Crystal  Space group  Method  Mean atomic volume [Å³/atom]
tetragonal ordered HgS0.5Te0.5  P-4m2  r2SCAN+rVV10  30.2
monoclinic ordered Ga0.5Al0.5Sb  Pm  CHGNet 0.3.0 (machine-learned potential)  29.8